DFT results

We ran HSE06//r2SCAN+rVV10 on the removal of one surface atom as SiHBr(g) on clean adatom/rest-atom reconstructed Si(111)-(2×2) after uptake of 3.9 HBr/nm² (A = 1.53 nm² per surface cell) (remark: not checked against measurements; a rebuilt layer, which a real surface needn't reach; an upper bound) and found that its ΔE_rem (minimum over sites found, any ligands supplied by the surface) is 4.12 eV.
When the removal of one surface atom as GeBr(g) on H-terminated Ge(100)-(2×1), one H per dimer atom, after substituting Br for 4.7 H per nm² (A = 1.28 nm² per surface cell) is calculated with RPBE//r2SCAN+rVV10 (remark: not checked against measurements; an upper bound), the ΔE_rem (minimum over sites found, any ligands supplied by the surface) is 3.25 eV.
We ran RPBE//r2SCAN+rVV10 on the removal of one surface atom as AlF3(g) on (0001) surface of AlN with an F : top-Al ratio of 3 : 4, loaded with 1.0 HF/nm² (A = 1.00 nm² per surface cell) (remark: not checked against measurements; a rebuilt layer, which a real surface needn't reach; an upper bound; the polar slab has an unscreened field) and found that its ΔE_rem (minimum over sites found, any ligands supplied by the surface) is 4.66 eV.
When the removal of one surface atom as Si(g) on H-passivated 4H-SiC(000-1), one H on each outermost C, after 2.0 O per nm² have been taken up (A = 0.98 nm² per surface cell) is calculated with HSE06//r2SCAN+rVV10 (remark: not checked against measurements; a rebuilt layer, which a real surface needn't reach; an upper bound; on the hexagonally stacked one of this polytype's two terraces), the ΔE_rem (minimum over sites found, any ligands supplied by the surface) is 9.16 eV.
When the removal of one surface atom as H2O(g) on rearranged configuration of a-SiO2 with free surface OH after HCl adsorption at 5.5 molecules/nm² (A = 1.45 nm² per surface cell) is calculated with rev-vdW-DF2//r2SCAN+rVV10 (remark: not checked against measurements; a rebuilt layer, which a real surface needn't reach; an upper bound; one patch of a glass that a learned potential made), the ΔE_rem (minimum over sites found, any ligands supplied by the surface) is 1.00 eV.
When the removal of one surface atom as H2O(g) on hydroxylated bixbyite Y2O3(111) slab with 3.1 OH_br per nm² plus 1.0 adsorbed HCl per nm² (A = 1.94 nm² per surface cell) is calculated with RPBE//r2SCAN+rVV10 (remark: not checked against measurements; a rebuilt layer, which a real surface needn't reach; an upper bound), the ΔE_rem (minimum over sites found, any ligands supplied by the surface) is 1.44 eV.
When the removal of one surface atom as H2O(g) on anatase TiO2(001) with 3.1 HCl per nm² adsorbed on the clean surface (A = 1.28 nm² per surface cell) is calculated with rev-vdW-DF2//r2SCAN+rVV10 (remark: not checked against measurements; a rebuilt layer, which a real surface needn't reach; an upper bound; the starting surface has a lower form), the ΔE_rem (minimum over sites found, any ligands supplied by the surface) is 1.08 eV.
We ran HSE06//r2SCAN+rVV10 on the removal of one surface atom as H2O(g) on fluorinated monoclinic HfO2(001), with 7.6 bridging F per nm², after adsorbing 1.9 HF per nm² (1.05 nm² cell) (remark: not checked against measurements; an upper bound; the starting surface has a lower form) and found that its ΔE_rem (minimum over sites found, any ligands supplied by the surface) is 1.70 eV.
When the removal of one surface atom as RhF3(g) on F adsorbed on clean Rh(100), coverage 10.5 nm⁻² (A = 1.15 nm² per surface cell) is calculated with RPBE//r2SCAN+rVV10 (remark: not checked against measurements; an upper bound), the ΔE_rem (minimum over sites found, any ligands supplied by the surface) is 2.17 eV.
When the removal of one surface atom as Zr(g) on O adsorbed on clean ZrN(100), coverage 7.2 nm⁻² (A = 0.84 nm² per surface cell) is calculated with r2SCAN+rVV10 (remark: not checked against measurements; a rebuilt layer, which a real surface needn't reach; an upper bound; the slab may be too thin), the ΔE_rem (minimum over sites found, any ligands supplied by the surface) is 10.66 eV.
When the removal of one surface atom as Ge(g) on initially bare Si0.5Ge0.5(100)-p(2×2) with buckled dimers after adsorption of 9.8 O per nm² (A = 1.23 nm² per surface cell) is calculated with RPBE//r2SCAN+rVV10 (remark: not checked against measurements; a rebuilt layer, which a real surface needn't reach; an upper bound; one random arrangement of the alloy), the ΔE_rem (minimum over sites found, any ligands supplied by the surface) is 5.63 eV.
When the removal of one surface atom as Ru(g) on N adsorbed on clean Ru(10-10), coverage 2.2 nm⁻² (A = 0.92 nm² per surface cell) is calculated with rev-vdW-DF2//r2SCAN+rVV10 (remark: not checked against measurements; an upper bound; r2SCAN+rVV10's magnetism here may be an artefact), the ΔE_rem (minimum over sites found, any ligands supplied by the surface) is 8.37 eV.
We ran HSE06//r2SCAN+rVV10 on the removal of one surface atom as GaCl3(g) on rearranged bare (010)-oriented beta-Ga2O3 surface that has adsorbed 10.2 × 10¹⁴ HCl molecules/cm² (A = 1.37 nm² per surface cell) (remark: not checked against measurements; a rebuilt layer, which a real surface needn't reach; an upper bound) and found that its ΔE_rem (minimum over sites found, any ligands supplied by the surface) is 0.48 eV.
We ran HSE06//r2SCAN+rVV10 on the removal of one surface atom as NH3(g) on β-Si3N4(0001) with 6.0 OH and 6.0 NH per nm², after adsorbing 2.7 HCl per nm² (1.50 nm² cell) (remark: not checked against measurements; a rebuilt layer, which a real surface needn't reach; an upper bound; the starting surface has a lower form) and found that its ΔE_rem (minimum over sites found, any ligands supplied by the surface) is 1.09 eV.
When the removal of one surface atom as NbO(g) on initially bare NbN(100), after replacing 5.2 N per nm² by O (0.78 nm² cell) is calculated with RPBE//r2SCAN+rVV10 (remark: not checked against measurements; an upper bound; the slab may be too thin), the ΔE_rem (minimum over sites found, any ligands supplied by the surface) is 6.04 eV.
When the removal of one surface atom as GeF4(g) on fluorinated rutile GeO2(110), with 5.6 terminal F and 5.6 bridging F per nm², after adsorbing 0.9 HF per nm² (1.07 nm² cell) is calculated with r2SCAN+rVV10 (remark: not checked against measurements; an upper bound; sensitive to the slab's thickness), the ΔE_rem (minimum over sites found, any ligands supplied by the surface) is 3.28 eV.
When the removal of one surface atom as H2O(g) on rearranged bare monoclinic ZrO2(001) after adsorption of 5.6 HBr/nm² (A = 1.07 nm² per surface cell) is calculated with rev-vdW-DF2//r2SCAN+rVV10 (remark: not checked against measurements; a rebuilt layer, which a real surface needn't reach; an upper bound), the ΔE_rem (minimum over sites found, any ligands supplied by the surface) is 1.22 eV.
When the removal of one surface atom as AuI2(g) on I adsorbed on clean Au(100), coverage 8.9 nm⁻² (A = 1.34 nm² per surface cell) is calculated with r2SCAN+rVV10 (remark: not checked against measurements; a rebuilt layer, which a real surface needn't reach; an upper bound), the ΔE_rem (minimum over sites found, any ligands supplied by the surface) is 1.68 eV.
We ran rev-vdW-DF2//r2SCAN+rVV10 on the removal of one surface atom as IrO3(g) on O adsorbed on clean Ir(111), coverage 11.8 nm⁻² (A = 0.76 nm² per surface cell) (remark: not checked against measurements; a rebuilt layer, which a real surface needn't reach; an upper bound) and found that its ΔE_rem (minimum over sites found, any ligands supplied by the surface) is 3.40 eV.
When the removal of one surface atom as ZnCl2(g) on initially bare amorphous InGaZnO4, after adsorbing 3.4 HCl per nm² (1.16 nm² cell) is calculated with HSE06//r2SCAN+rVV10 (remark: not checked against measurements; a rebuilt layer, which a real surface needn't reach; an upper bound; one patch of a glass that a learned potential made), the ΔE_rem (minimum over sites found, any ligands supplied by the surface) is 3.31 eV.
When the removal of one surface atom as AlBr3(g) on initially bare Al(100), after adsorbing 12.6 Br per nm² (1.27 nm² cell) is calculated with rev-vdW-DF2//r2SCAN+rVV10 (remark: not checked against measurements; a rebuilt layer, which a real surface needn't reach; an upper bound), the ΔE_rem (minimum over sites found, any ligands supplied by the surface) is 0.70 eV.
When the removal of one surface atom as C(g) on diamond(111), with one H on each top C atom, after adsorbing 2.3 O per nm² (0.88 nm² cell) is calculated with RPBE//r2SCAN+rVV10 (remark: not checked against measurements; an upper bound), the ΔE_rem (minimum over sites found, any ligands supplied by the surface) is 10.96 eV.
We ran HSE06//r2SCAN+rVV10 on the removal of one surface atom as AlCl3(g) on hydroxylated α-Al2O3(1-102), with 4.1 terminal OH and 4.1 bridging OH per nm², after adsorbing 3.3 HCl per nm² (A = 1.22 nm² per surface cell) (remark: not checked against measurements; an upper bound; the starting surface has a lower form) and found that its ΔE_rem (minimum over sites found, any ligands supplied by the surface) is 5.04 eV.
When the removal of one surface atom as InBr2(g) on Br adsorbed on clean InP(110), coverage 16.3 nm⁻² (A = 1.47 nm² per surface cell) is calculated with r2SCAN+rVV10 (remark: not checked against measurements; a lower structure may exist; a rebuilt layer, which a real surface needn't reach; an upper bound), the ΔE_rem (minimum over sites found, any ligands supplied by the surface) is 3.09 eV.
We ran RPBE//r2SCAN+rVV10 on the removal of one surface atom as GaF3(g) on (0001) surface of GaN with an F : top-Ga ratio of 3 : 4, loaded with 1.0 HF/nm² (A = 1.05 nm² per surface cell) (remark: not checked against measurements; an upper bound; the polar slab has an unscreened field) and found that its ΔE_rem (minimum over sites found, any ligands supplied by the surface) is 4.03 eV.
When the removal of one surface atom as Pd(g) on Br adsorbed on clean Pd(111), coverage 7.6 nm⁻² (A = 0.79 nm² per surface cell) is calculated with RPBE//r2SCAN+rVV10 (remark: not checked against measurements; a rebuilt layer, which a real surface needn't reach; an upper bound; its electronic state is in doubt; r2SCAN+rVV10's magnetism here may be an artefact), the ΔE_rem (minimum over sites found, any ligands supplied by the surface) is 3.15 eV.
When the removal of one surface atom as Ta(g) on initially clean cubic TaN(100) after adsorption of 5.2 O atoms per nm² (A = 0.77 nm² per surface cell) is calculated with r2SCAN+rVV10 (remark: not checked against measurements; a rebuilt layer, which a real surface needn't reach; an upper bound; r2SCAN+rVV10's magnetism here may be an artefact; the starting surface has a lower form), the ΔE_rem (minimum over sites found, any ligands supplied by the surface) is 11.42 eV.
When the removal of one surface atom as WF6(g) on initially bare W(100), after adsorbing 15.0 F per nm² (0.80 nm² cell) is calculated with RPBE//r2SCAN+rVV10 (remark: not checked against measurements; an upper bound; r2SCAN+rVV10's magnetism here may be an artefact), the ΔE_rem (minimum over sites found, any ligands supplied by the surface) is 1.99 eV.
When the removal of one surface atom as MgF2(g) on MgO(111) fluorinated to 13.1 bridging F per nm², then loaded with 2.2 adsorbed HF per nm² (A = 0.92 nm² per surface cell) is calculated with HSE06//r2SCAN+rVV10 (remark: not checked against measurements; an upper bound), the ΔE_rem (minimum over sites found, any ligands supplied by the surface) is 4.52 eV.
We ran RPBE//r2SCAN+rVV10 on the removal of one surface atom as SO(g) on monolayer MoS2 with 2.9 S atoms per nm² each replaced by 2 O (A = 1.40 nm² per surface cell) (remark: not checked against measurements; a rebuilt layer, which a real surface needn't reach; an upper bound; its electronic state is in doubt; this coverage is unstable against its neighbours, or a lower structure was missed) and found that its ΔE_rem (minimum over sites found, any ligands supplied by the surface) is 0.17 eV.
When the removal of one surface atom as TiBr4(g) on TiSi2(C54)(001), rearranged from the bare surface, at 7.7 adsorbed Br per nm² (A = 1.57 nm² per surface cell) is calculated with RPBE//r2SCAN+rVV10 (remark: not checked against measurements; a rebuilt layer, which a real surface needn't reach; an upper bound), the ΔE_rem (minimum over sites found, any ligands supplied by the surface) is -0.88 eV.
When the removal of one surface atom as SrCl2(g) on SrTiO3(001) (tetragonal, TiO2-terminated), starting from the bare surface, with 2.5 O per square nanometre exchanged for 2 Cl apiece (A = 1.21 nm² per surface cell) is calculated with r2SCAN+rVV10 (remark: not checked against measurements; an upper bound), the ΔE_rem (minimum over sites found, any ligands supplied by the surface) is 6.68 eV.